Calculated properties

Sc5AsTe5 (C2/m), (100) surface, 18.1 Å film; r²SCAN+SOC; work function φ 3.90 eV
(100) tetragonal TiNbAu surface (No. 129), thickness t = 8.3 Å; DFT (PBEsol); work function φ 3.88 eV
Rh5Ni4 (I4/mmm), (101) surface, 13.2 Å film; r2SCAN meta-GGA; work function φ 4.72 eV
Fe3Ir8, (100)-oriented slab, slab thickness ca. 8 Å, Miller indices {510} in the underlying cubic lattice, Rh substitution at the outermost Ir positions; HSE06 hybrid DFT (remark: doubtful); work function φ 4.80 eV
(001) orthorhombic CaAgGe2 surface (No. 62), thickness t = 11.1 Å; r²SCAN+SOC; work function φ 3.93 eV
(10-10) rhombohedral Cs5CuAs2 surface (No. 166), thickness t = 5.3 Å; BEEF-vdW; work function φ 2.01 eV
Zr2CuSi4 (Cmcm), (001) surface, 5.5 Å film; DFT-LDA; work function φ 4.59 eV
(11-20) hexagonal HfNbCSn surface (No. 186), thickness t = 8.1 Å; HSE06 hybrid DFT; work function φ 3.77 eV
NiTa2S6, neutral Ta vacancy in a sheet, 27-atom cell; DFT (PBEsol) (remark: doubtful); work function φ 5.15 eV
YRhZn, (10-10)-oriented slab, approximately 12 Å thick, indexed in the ordered unit cell, with Ir on the outermost Rh sites; r2SCAN meta-GGA; work function φ 3.04 eV
(110) cubic VMo surface (No. 221), thickness t = 12.9 Å; HSE06 hybrid DFT; work function φ 4.76 eV
(100) tetragonal PuOF surface (No. 129), thickness t = 9.8 Å; DFT (PBEsol) (remark: doubtful); work function φ 2.42 eV
(010) orthorhombic Ti5Ge surface (No. 65), thickness t = 19.1 Å; HSE06 hybrid DFT; work function φ 4.58 eV
(100) orthorhombic ZrIrAs surface (No. 44), thickness t = 6.2 Å; r2SCAN meta-GGA; work function φ 4.20 eV
(10-10) rhombohedral CaIr2RhAl4 surface (No. 166), thickness t = 4.9 Å; r2SCAN meta-GGA; work function φ 3.78 eV
(100) tetragonal Pd2AuGa2 surface (No. 127), thickness t = 7.1 Å; HSE06 hybrid DFT; work function φ 4.62 eV